HSE06 + SOC run on lithium monoarsenide in No. 14 finished: intrinsic carrier density at 600 K = 5.8e+15 per cm³, intrinsic carrier density at 900 K = 2.7e+17 per cm³
r2SCAN + SOC run on Ge3As2Se6 in R-3m (remark: The undoped crystal's own electrons and holes change the coefficient by 10 μV/K or more up to 10¹⁹ per cm³ at 600 K and up to 10²⁰ at 900 K, and the second set's often at heavier doping and lower temperature too. Those values hang on the gap, and on giving electrons and holes the same relaxation time. r2SCAN usually makes a gap too narrow. HSE06 gives these bands a gap of 0.54 eV) finished: intrinsic carrier density at 300 K = 3.8e+16 per cm³, intrinsic carrier density at 600 K = 3.1e+18 per cm³, intrinsic carrier density at 900 K = 1.8e+19 per cm³
HSE06 + SOC run on barium triselenide in No. 113 finished: intrinsic carrier density at 900 K = 2.2e+15 per cm³
HSE06 + SOC run on YZnAsO in P4/nmm finished: intrinsic carrier density at 900 K = 2.8e+15 per cm³